Calculated properties

We ran r²SCAN on P on Si's site with added H near the interface of nitrided SiO2 on the polar faces of 4H-SiC (interface 1, nitrided SiO2 against the Si face ((0001)) of 4H-SiC, 5.8 Å into the 4H-SiC) (remark: one site in one model; a metastable level in HSE06; the same calculation in HSE06 missed its lab check) and found that its defect level (+1/0) above E_V of 4H-SiC is 0.83 eV.
When interstitial carbon near the 4H-SiC(0001)/Al2O3 interface (Al2O3/4H-SiC interface #2 (C-face, (000-1)), 1.7 Å on the amorphous Al2O3 side, neighbours 1 Al + 2 O for q = 0 and 2 Al + 1 O for q = -4) is calculated with HISS (remark: one site in one model; the glass itself may hold the carrier; includes a wider rearrangement of the stack; involves a charge that breaks a bond of the interface's own; the defect moves or rebonds away from this site; not converged with the cell's size; the same calculation in HSE06 missed its lab check), the defect level (-2/-4) above E_V of 4H-SiC is 2.98 eV.